BFe$_{4}$Pt$_{4}$Rh (P1, triclinic) was studied in DFT-r2SCAN, where its heat of formation equals -0.15 eV/atom.
Within r2SCAN+U, CuMnAsO4 (Cmcm) is found to have a heat of formation of -1.45 eV/atom.
Within DFT-PBEsol, Ta6Nb3Hg3N4 (P-31m) is found to have a heat of formation of -0.76 eV/atom.
Fe$_{13}$Ga$_{3}$ (Amm2, orthorhombic) was studied in DFT-r2SCAN, where its heat of formation equals -0.08 eV/atom.
Within DFT-r2SCAN, zinc aluminum sulfide (I-4, tetragonal) is found to have a heat of formation of -1.21 eV/atom.
Within DFT-r2SCAN, C$_{8}$SnTi$_{7}$TlV$_{2}$ (P3m1, trigonal) is found to have a heat of formation of -0.77 eV/atom.
Within r2SCAN+U, AlCuMn$_{2}$O$_{6}$ (C2/c, monoclinic) is found to have a heat of formation of -2.01 eV/atom.
Within DFT-r2SCAN, Ru$_{2}$Si$_{2}$Tb (I4/mmm, tetragonal) is found to have a heat of formation of -0.98 eV/atom.
Ag$_{3}$O$_{16}$S$_{4}$ (P-1, triclinic) was studied in DFT-r2SCAN, where its heat of formation equals -0.96 eV/atom.
monoclinic CeTe2I2 (C2/m) was studied in r2SCAN+rVV10, where its heat of formation equals -1.10 eV/atom.
Within DFT-r2SCAN, NbO$_{5}$V (Pnma, orthorhombic) is found to have a heat of formation of -2.72 eV/atom.
FeNi$_{7}$O$_{8}$ (I4/mmm, tetragonal) was studied in r2SCAN+U, where its heat of formation equals -1.25 eV/atom.
CaHf$_{2}$N$_{4}$Sc (Imma, orthorhombic) was studied in DFT-r2SCAN, where its heat of formation equals -1.94 eV/atom.
C$_{8}$Hf$_{12}$Sb$_{8}$Te (R-3m, rhombohedral) was studied in DFT-r2SCAN, where its heat of formation equals -0.72 eV/atom.
alpha-NaFeO2-type BiKSe$_{2}$ was studied in r2SCAN+rVV10, where its heat of formation equals -0.93 eV/atom.
Ag$_{6}$Pd$_{12}$Tl (R-3, rhombohedral) was studied in DFT-r2SCAN, where its heat of formation equals -0.09 eV/atom.
Within DFT-r2SCAN, Rb4Nb4SbO6(B2O5)3(BO3) (P1) is found to have a heat of formation of -2.61 eV/atom.
Cl$_{4}$CuLi$_{3}$ (Pmn2$_{1}$, orthorhombic) was studied in DFT-r2SCAN, where its heat of formation equals -1.69 eV/atom.
Li3Ga2O3(BO3) (Cmc21) was studied in r2SCAN+rVV10, where its heat of formation equals -2.33 eV/atom.
Within r2SCAN+rVV10, As$_{3}$GeLiSi$_{2}$ (Pnma, orthorhombic) is found to have a heat of formation of -0.22 eV/atom.
As$_{15}$MoTc$_{7}$Te (Pm, monoclinic) was studied in optB88-vdW, where its heat of formation equals -0.13 eV/atom.
O$_{32}$SiTiW$_{7}$Y$_{7}$ (P1, triclinic) was studied in r2SCAN+U, where its heat of formation equals -2.90 eV/atom.
Ge$_{3}$MgNiO$_{8}$ (R-3m, rhombohedral) was studied in DFT-r2SCAN, where its heat of formation equals -1.83 eV/atom.
AlBa$_{2}$Ir$_{2}$ (C2/c, monoclinic) was studied in DFT-r2SCAN, where its heat of formation equals -0.42 eV/atom.